Computed values

According to r2SCAN, HgPuO4 (P21/c) has a site-projected magnetic moment of Pu of 1.84 Bohr magnetons.